DFT (PBE) run on TiTaSi2 (Pmm2), at 2.5 GPa finished: cell volume per atom = 15 Å³/atom
PBE+U run on trigonal Rb3B2V3O12 (P31m) finished: maximum local spin moment = 0.000 μ_B